Simulation summary

When Ba3Pb2Be4Ti4O17 (C2) is calculated with DFT-r2SCAN, the bulk elastic modulus is 121 GPa. When CdZr₄N₆ (C2/m) is calculated with DFT-PBEsol, the bulk elastic modulus is 176 GPa. We ran DFT-r2SCAN on Sc₃Al₈Ge (Pmmm) and found that its bulk elastic modulus is 91 GPa. We ran r2SCAN+U on Ni₄MnO₅ (I4/m) and found that its bulk elastic modulus is 200 GPa. When Bi₂SeS₂ (Pnma) is calculated with r2SCAN+rVV10, the bulk elastic modulus is 30 GPa. When Hf₂Nb₃Cu₂ (I4/mmm) is calculated with DFT-r2SCAN, the bulk elastic modulus is 152 GPa. We ran r2SCAN+rVV10 on RuInGa₂ (Pmn2₁) and found that its bulk elastic modulus is 116 GPa. When AcInBiSb (P2₁/m) is calculated with DFT-r2SCAN, the bulk elastic modulus is 49 GPa.